Simulation summary

crystal, symmetry, system, functional, remark, result, lab value
La₂Sn₅, "Cmmm, No. 65", -, r2SCAN meta-GGA, -, net magnetic moment μ 0.00 Bohr magnetons per atom, -
Fe₄Ti₂O₉, "C2/c, No. 15", -, r2SCAN+U, -, computed minimum direct energy gap 1.53 eV, -
Sc4SbS3, P63/mmc, (20-23) surface, r2SCAN+rVV10, -, surface formation energy 1.14 J m-2, -
Cu₂Au (010) surface, "Cmcm, No. 63", -, r2SCAN meta-GGA, "on (010), next to Au and Cu", dissociative chemisorption energy of H₂O with fragments on neighbouring sites at the r²SCAN level 0.55 eV, -
Ag₈Mg₃Ga₄WF₂₈, "Pm, No. 6", -, r2SCAN meta-GGA, -, computed band gap 0.22 eV, -
1T-TiTe2, P-3m1, -, rev-vdW-DF2, -, net magnetic moment μ 0.00 Bohr magnetons per atom, -
BiMgO₃, "R3, No. 146", neutral Mg monovacancy (VMg), r2SCAN meta-GGA, -, net moment change per monovacancy (ΔM_vac) 0.00 Bohr magnetons, -
C₆H₈N₄S, "P2₁/c, No. 14", -, G0W0 with the Bethe-Salpeter equation (from r2SCAN), -, computed optical band gap (G0W0-BSE) 3.70 eV; lowest direct excitonic transition energy from G₀W₀ and the Bethe–Salpeter equation 3.71 eV; computed E_b of the optical-gap exciton 1.38 eV, -
Sn₁₅TaTe₁₆, "R3m, No. 160", -, r2SCAN+rVV10, -, density 6.63 g/cm3; energy above the convex hull of competing phases 75 meV atom⁻¹; E_coh 3.35 eV atom⁻¹; electronic density of states at the Fermi level N(E_F) 0.06 per eV per atom, -
Y₂PbO (110) surface, "I4̄2d, No. 122", -, r2SCAN meta-GGA, -, ionization potential (IP) 3.35 eV, -
ordered Ba₀.₂₅Sr₀.₇₅Ag, "Pm, No. 6", "neutral Ba monovacancy (VBa), Ba-rich", r2SCAN meta-GGA, -, E_form 1.88 eV, -
HgZnO2, R-3m, no spin, r2SCANh, -, formation energy per atom -0.95 eV atom⁻¹, -
Ta₃Al₂C, "P4₁32, No. 213", -, HSE06 hybrid DFT, -, computed band gap 0.00 eV, -
K₇Ca₈Bi₈CuCl₄₈, "P1, No. 1", -, HSEsol, -, atomic volume 31.7 Å^3/atom, -
ScZr₂Co, "Pnma, No. 62", -, r2SCAN meta-GGA, -, computed band gap 0.00 eV, -
TaZn₂Ga (111) surface, "P4/mmm, No. 123", -, r2SCAN meta-GGA, -, work function φ 4.71 eV, -
half-Heusler NbCoSb, -, -, "r2SCAN, harmonic", -, "min ω_opt(Γ) (r2SCAN, < 0 if imaginary) 191 cm⁻¹; highest Γ-point phonon frequency without LO-TO splitting (r2SCAN) 219 cm⁻¹; lowest phonon frequency at cell-doubling wave vectors from r2SCAN (negative values denote imaginary modes) 73 cm⁻¹; softest unstable phonon frequency calculated with the r2SCAN functional (negative, or 0 if there is none) 0 cm⁻¹; maximum phonon frequency (r2SCAN) 232 cm⁻¹; mean phonon wavenumber at the r²SCAN level 151 cm⁻¹", -
ZrTiIr, P4/nmm, "(001) surface, slab: large", r2SCAN meta-GGA, -, energy of fluorine adsorption with the regularized-restored SCAN (r²SCAN) functional -2.783 eV, -
ZnBeO₂, "I4̄2d, No. 122", -, r2SCAN meta-GGA, -, elongation of the crystal's equilibrium form 1; equilibrium crystal shape (ECS) flatness 1.043; percentage of total facet area from the dominant form in the equilibrium morphology 65 %; average surface energy γ_avg of the Wulff particle 1.31 J m-2; 5 nm particle formation energy -2.167 eV atom⁻¹; degree of sphericity of the equilibrium crystal habit 0.90, -
Cu₄Al₃Sb(SO₄)₈, "C2/m, No. 12", -, r2SCANh, -, formation energy per atom -1.58 eV atom⁻¹, -
V₅Si, "Cmmm, No. 65", -, r2SCAN meta-GGA, -, formation energy per atom -0.28 eV atom⁻¹, -
InO (111) surface, "Pbca, No. 61", -, r2SCAN meta-GGA, -, surface formation energy 0.95 J m-2, -
LaRhTeO₆, "P3̄1c, No. 163", -, r2SCAN meta-GGA, -, bulk modulus B 149 GPa, -
ordered In₀.₇₅Al₀.₂₅As, "P4̄3m, No. 215", -, HSE06 hybrid DFT, -, computed band gap 1.03 eV, -
Rb₃Au₃I₈, "C2/c, No. 15", -, "the study of doping limits (r2SCAN+rVV10, against HSE06's band edges)", -, n-type pinning energy below the CBM 0.04 eV, -
LiAl₂Te₃I, "Cm, No. 8", -, HSE06 hybrid DFT, -, computed minimum direct energy gap 2.69 eV; computed band gap with SOC 2.52 eV, -
ordered In₀.₅Ga₀.₅Se (0001) surface, "P3m1, No. 156", -, r2SCAN+rVV10, from the mean of two faces 0.5 eV apart, depth of the conduction band minimum below the vacuum level in semilocal DFT 4.47 eV; ionization potential (semilocal DFT) 4.94 eV, -
PrLu8Y7O16(O2)8, Cm, -, r2SCAN meta-GGA, -, atomic volume 12.6 Å^3/atom, -
LaB₅C (110) surface, "P4mm, No. 99", -, r2SCAN meta-GGA, -, surface formation energy 1.16 J m-2, -
ZrWO₄, "P1̄, No. 2", -, r2SCAN+rVV10, -, bulk modulus B 213 GPa, -
delafossite CuAlO₂, "R3̄m, No. 166", -, r2SCAN+rVV10, -, density 5.18 g/cm3; energy above the convex hull of competing phases -20 meV atom⁻¹; E_coh 5.72 eV atom⁻¹, density = 5.06 g/cm³ (delafossite)
cubic double perovskite Ba₂MgWO₆, -, -, HSE06 hybrid DFT, -, formation energy per atom -2.79 eV atom⁻¹, -